Computed values

Au_Ru substitutional defect in amorphous Ru$_{80}$P$_{20}$, mean across local environments, one per site / PBEsol on r2SCAN geometries (remark: not checked against measurements; a learned potential made the glass) / E$_{sub}$ with μ_Au and μ_Ru set to the bulk elements: 0.78 eV
α-cristobalite SiO2(101) with 4.9 single silanols per nm², band of the O-H stretch of weakly hydrogen-bonded OH bonded to Si (the lower in wavenumber of 2 such; one mode per cell) at the reacting site before the step O-H* + Hf(MeCp)2Me(OMe) → O-Hf(MeCp)2(OMe)* + CH4, 1.6 nm² cell / PBEsol / average bond length for the stretching mode: 0.984 Å
Hf–Tl pair (neutral atoms, isolated), lowest electronic state obtained, classical binary collision, repulsive part of the potential only, hafnium on thallium at rest, incident energy in the lab frame / scalar-relativistic r2SCAN (remark: not checked against measurements) / elastic stopping cross section at 187 eV: 542 eV Å² / elastic stopping cross section at 562 eV: 1060 eV Å² / elastic stopping cross section at 1873 eV: 2090 eV Å² / elastic stopping cross section at 5620 eV: 3670 eV Å²
NiSi2 [Fm-3m], Sn on Ni's site / RPBE on r2SCAN geometries (remark: not checked against measurements) / defect formation energy of dissolved Sn, chemical potentials fixed by bulk Sn and bulk Ni: 4.80 eV
amorphous In-Zn oxide (In:Zn = 1:5), O atom (bonded to 1 In and 3 Zn; 3.47 Å from the defect) at an O vacancy (charge +2; the missing O was bonded to 3 In and 1 Zn; nearest metals In at 2.3 Å, In at 2.4 Å, In at 2.7 Å, Zn at 2.8 Å and Zn at 3.2 Å) / LAK on r2SCAN geometries (remark: such values missed their lab check; a learned potential made the glass) / oxygen-17 quadrupolar coupling C_Q: -2.53 MHz
Mo [Im-3m], Ru-H pair (Ru on Mo's site and interstitial H), 108-site supercell, 2.85 Å apart, sharing 2 host neighbours, H beside 4 Mo / r2SCAN (remark: not checked against measurements) / binding energy of the complex (positive if association is favoured): 0.004 eV
hydroxylated monoclinic ZrO2(-111), with 4.5 bridging OH per nm², Cl atom (in Cl3Ti; bonded to Ti, and to Zr of the surface; Cl-Ti 2.38 Å, Cl-surface Zr 2.76 Å) of the adsorbed product of the step O-H* + TiCl4 → O-TiCl3* + HCl, coverage 0.75 per nm² / r2SCAN ΔSCF on r2SCAN+rVV10 geometries (remark: not checked against measurements; the product may have lower forms) / Cl 2p3/2 core-level shift (CLS) from the line of Cl bound to Ti in gas-phase TiCl$_4$: -2.66 eV / initial-state contribution to the Cl 2p3/2 core-level shift relative to Cl bonded to Ti in gas-phase TiCl$_4$: -1.54 eV / final-state contribution to the Cl 2p3/2 core-level shift relative to Cl bonded to Ti in gas-phase TiCl$_4$: -1.12 eV
amorphous gallium-zinc oxide (1:1 Ga:Zn), O atom (bonded to 1 Ga and 2 Zn; to 2 Ga and 2 Zn without the defect; 3.39 Å from the defect) at an O vacancy (charge +2; the missing O was bonded to 2 Ga and 1 Zn; nearest metals Ga at 2.0 Å, Ga at 2.4 Å, Zn at 2.7 Å, Ga at 3.5 Å and Ga at 3.7 Å) / r2SCAN (remark: not checked against measurements; a learned potential made the glass; without the cell's charged background, about 0.2 eV higher per unit of positive charge; with the core hole its sign may differ) / O 1s binding energy shift without final-state effects, relative to the O average in the defect-free film: 0.19 eV / O 1s binding energy shift in the initial-state approximation, relative to the same atom without the defect: -0.36 eV
InP (F-43m) at a substitutional Ti doping level of 6.1×10²⁰ cm⁻³ (In-site dopant fraction x = 3.12%), neutral dopant array, unrelaxed cell (undoped r2SCAN+rVV10 lattice), site symmetry -42m, SOC off / r2SCAN (remark: not checked against measurements; another form is close in energy, and other methods may prefer it) / lowest maj.-spin Ti d-level centroid in the CB, E − E$_{VBM}$: 1.30 eV / lower band edge of the lowest majority-channel Ti d resonance in the conduction band with respect to the VBM: 1.25 eV / E$_{top}$ − E$_{VBM}$ of the lowest majority-spin Ti d resonance in the conduction band: 1.34 eV / occupation of the lowest conduction-band Ti d level in the majority spin channel: 0.0 % / localisation on the Ti atom of the lowest majority-spin Ti d band in the conduction band: 75 %
Si-Si bond of Si(OH)F-Si on an edge of an H-terminated ten-atom silicon cluster (a (100) surface model), oxidized by H$_2$O$_2$ in the presence of HCl in water, 3 more explicit waters, c(etchant) = 1 mol/L, etchant preassembled, oxidation in multiple steps / PBE0-D3(BJ)/SMD//B3LYP-D4 (remark: this method missed its lab check) / complexation free energy at 25 °C (reactant complex minus separated reactants): 9.3 kJ mol⁻¹ / Gibbs energy of the addition intermediate at 25 °C measured from the isolated reactants: 58.7 kJ mol⁻¹ / Gibbs energy at 25 °C of the 2nd TS (forming bond Si–O, breaking bonds Si–Si and O–O, 2 hydrogen transfers) minus that of the separated reactants: 64.9 kJ mol⁻¹ / relative Gibbs energy of the post-reaction complex (25 °C, separated reactants as zero): -498.1 kJ mol⁻¹
rhombohedral Bi$_2$Te$_3$ [R$\bar{3}$m], P replacing Te, Wyckoff 6c, local environment 3 × Bi and 2 × Te, avg. neighbor distance 3.36 Å / DD-RSH-CAM + a hydrogenic model with r2SCAN's band mass (remark: spin-orbit coupling matters here, and is left out; not converged with the cell's size; this method missed its lab check) / E(0/-) - E$_{VBM}$: 0.00 eV / E$_{CBM}$ - E(0/-): 0.70 eV
Nb [Im$\bar{3}$m], dissolved Ir / PBEsol on r2SCAN geometries (remark: the same calculation in r2SCAN missed its lab check on differences between solutes) / equilibrium activation enthalpy of vacancy-assisted diffusion, with its most stable site as the zero of energy: 4.57 eV